{"compound": "freestanding ZrO2 membrane with (011) faces and 8 cation layers, derived from the monoclinic P21/c polymorph", "system": "surface peroxide formed by adding 1 O to each face of the 38 Å² cell", "method": "r2SCAN+rVV10", "remark": "not checked against measurements; the k-mesh can miss a band edge", "electron affinity (from the bulk band edge, mean of both faces) [eV]": 3.10}
{"compound": "free-standing Hf0.5Zr0.5O2 slab (parent phase: tetragonal P42/nmc, orientation: (101), cation layers: 5)", "system": "indexed with a = 3.6 Å, b = 3.6 Å, c = 5.2 Å, alternating Hf/Zr layers, coverage of 1 HCl per 45 Å² surface cell on each side", "method": "r2SCAN+rVV10", "remark": "not checked against measurements; sensitive to the arrangement of H; the k-mesh can miss a band edge", "electron affinity (from the bulk band edge, mean of both faces) [eV]": 3.31}
{"compound": "freestanding (111)-oriented HfO2 thin film 2 cation layers thick, cut from the ferroelectric orthorhombic Pca2_1 phase", "system": "polar axis along c, 4 H2O adsorbed on each surface and 1 H⁺ transferred from the positive to the negative surface per 45 Å² cell", "method": "r2SCAN+rVV10", "remark": "not checked against measurements; the lowest empty level may be a vacuum state; some molecules are loosely bound and turn easily; sensitive to the arrangement of H; the k-mesh can miss a band edge", "electron affinity (polarization's positive face) [eV]": 1.47, "electron affinity (polarization's negative face) [eV]": 0.44, "computed band gap (counting any surface states) [eV]": 4.72}